Simulation summary

Q: What does PET-OMAD-S (machine-learned potential) give for SrPbTi2O6 (P4/mmm, #123) (+2.4% biaxial (001) strain at constant perpendicular cell length)?
A: The energy relative to the unstrained cell is 16.73 meV/atom and the mean in-plane stress, positive in tension is 8.852 GPa.

Q: What does DFT (PBE) give for TaCu5 (P6322, #182)?
A: The volume is 13.0 Å³/atom.

Q: What does DFT (PBE) give for TaMo4 (Fmmm, #69)?
A: The lattice constant a is 3.188 Å, the lattice constant b is 4.540 Å, the lattice constant c is 22.38 Å, the density is 11.58 g/cm³ and the mean distance to the nearest neighbour is 2.726 Å.

Q: What does HSE06+D3(BJ) give for LaSiGeNbO8 (I-4m2, #119)?
A: The computed smallest direct gap is 4.257 eV.

Task: estimate the PET-OMat-S (machine-learned potential) result for MnSe (P63/mmc, #194) (at 4 GPa) (remark: not the ground state).
Answer: lowest optical phonon at the zone centre (negative if imaginary) 149.0 cm⁻¹

Q: What does DFT (PBE) give for SnPb2Se2Te (P-3m1, #164) (remark: doubtful: the gap is so narrow that the bands may be inverted)?
A: The hole mass (harmonic mean over directions) is 0.089 m_e.

Task: estimate the DFT (PBE) result for rock salt NaF (Fm-3m, #225) (uniaxial [110] strain of +2%, laterally clamped).
Answer: mean distance to the nearest neighbour 2.348 Å, shortest distance from Na to its first shell of neighbours 2.348 Å and longest distance from Na to its first shell of neighbours 2.371 Å

Task: estimate the DFT (PBEsol) result for Ge3N2O3 (Cmc21, #36).
Answer: lattice constant a 3.558 Å, lattice constant b 9.806 Å, lattice constant c 9.961 Å, density 5.617 g/cm³ and mean distance to the nearest neighbour 1.867 Å

Q: What does DFT (PBE) give for Bi4PO4Br (C2/m, #12)?
A: The computed smallest direct gap is 0.426 eV.

Q: What does DFT (PBE) give for Mn3PtNi8 (P4/mmm, #123) (ε_biax = +2.4% in the (001) plane)?
A: The magnetic moment is 1.24 μB/atom.

Q: What does DFT (PBE) give for MgSnN2 (P-4m2, #115)?
A: The electron effective mass is 0.11 m_e.

Q: What does DFT (PBE) give for Ti2SiGe3 (P3m1, #156)?
A: The density of states within about 0.2 eV of the Fermi level is 0.551 states/eV per atom.

Q: What does DFT (PBEsol) give for TaVWN3 (Amm2, #38) (uniaxial strain ∥ [001]: +1.2%)?
A: The volume is 9.8 Å³/atom.

Task: estimate the DFT (LDA) result for Ge2Y2Te5 (P-3m1) (-0.75% biaxial strain in the (0001) plane).
Answer: volume 29.1 Å³/atom

Q: What does DFT (PBEsol) give for La3YTi4O12 (Im-3m, #229)?
A: The density of states within about 0.4 eV of the Fermi level is 0.393 states/eV per atom.

Q: What does DFT (PBE) give for LiBr (P63/mmc, #194)?
A: The density is 3.463 g/cm³, the mean distance to the nearest neighbour is 2.751 Å, the lattice constant a is 3.860 Å, the lattice constant c is 6.455 Å and the mean distance from the Br site to its 6 nearest neighbours is 2.751 Å.
Measurements on LiBr (Fm-3m) find a density of 3.464 g/cm³ (298 K, given as specific gravity).

Q: What does PET-OMat-S (machine-learned potential) give for Sr2AlVO6 (P4/mmm, #123)?
A: The elastic constant C44 is 120.8 GPa, the Poisson's ratio (Hill average) is 0.234, the longitudinal speed of sound in a polycrystal is 7.661 km/s, the transverse speed of sound in a polycrystal is 4.513 km/s and the elastic Debye temperature is 661.0 K.

Q: What does DFT (PBE) give for Co10NiAg (P3m1, #156)?
A: The formation energy is 0.10 eV/atom.

Q: What does PBE+D3(BJ) give for AuInBr4 (C2/m, #12)?
A: The computed band gap is 0.49 eV.

Task: estimate the DFT (PBEsol) result for BaCl2 (Pnma, #62) (lattice fixed to that of BaBr2).
Answer: mean distance to the nearest neighbour 3.131 Å and mean distance from the Cl site to its first shell of neighbours 3.551 Å

Task: estimate the DFT (LDA) result for NbSeTe (P-3m1, #164).
Answer: density of states within about 0.2 eV of the Fermi level 0.983 states/eV per atom

Task: estimate the DFT (PBEsol) result for MgCuF4 (Cmmm).
Answer: density 4.094 g/cm³, mean distance to the nearest neighbour 1.978 Å, lattice constant a 6.470 Å, lattice constant b 6.548 Å, lattice constant c 3.137 Å and mean distance from the Cu site to its 6 nearest neighbours 2.015 Å

Q: What does DFT (LDA) give for TaCo7 (P4/mmm, #123) (remark: doubtful: it includes the strain energy of another functional's geometry)?
A: The formation energy is -0.08 eV/atom.

Q: What does DFT (r2SCAN) give for InBSH4 (F-43m, #216) (lattice fixed to that of InBSF4)?
A: The density of states within about 0.2 eV of the Fermi level is 0.178 states/eV per atom.